Calculated properties

Compound & Space group & System & Functional & Remark & Energy of the lowest plasmon for the best-conducting or the mean polarisation [eV] \\
\hline
HfTa15O35 & Amm2, No. 38 & wavelength: 633, thickness: 10 & r2SCAN, for the best-conducting or the mean polarisation & - & 2.09 \\
TiRh & Cmcm, No. 63 & wavelength: 633, thickness: 10 & r2SCAN, for the best-conducting or the mean polarisation & - & 11.17 \\
Li6Pt7Al16 & Fm-3m, No. 225 & wavelength: 633, thickness: 10 & PBEsol, for the best-conducting or the mean polarisation & above a zero of ε1 at 1.72 eV that is too damped to count & 16.75 \\
Mg3In & P63/mmc, No. 194 & - & r2SCAN, for the best-conducting or the mean polarisation & - & 11.55 \\
LuMgPd2 & P4/mmm, No. 123 & wavelength: 633, thickness: 10 & PBEsol, for the best-conducting or the mean polarisation & - & 11.26 \\
MgCuAl & Pnma, No. 62 & - & r2SCAN+rVV10, for the best-conducting or the mean polarisation & - & 14.31 \\
ScMg3Pt4 & Im-3m, No. 229 & - & r2SCAN, for the best-conducting or the mean polarisation & above a zero of ε1 at 3.77 eV that is too damped to count & 13.91 \\
PtAu2Al6 & Immm, No. 71 & - & r2SCAN, for the best-conducting or the mean polarisation & - & 2.58 \\
LuTe4 & P4/nmm & - & r2SCAN+rVV10, for the best-conducting or the mean polarisation & - & 17.03 \\
NaCaBe4As4 & Cmmm, No. 65 & - & r2SCAN+rVV10, for the best-conducting or the mean polarisation & - & 1.81 \\
SrNi2Si2 & I4/mmm, No. 139 & wavelength: 800, thickness: 10 & PBE, for the best-conducting or the mean polarisation & - & 14.72 \\
Sr2ReO3N & Immm, No. 71 & - & r2SCAN, for the best-conducting or the mean polarisation & - & 2.18 \\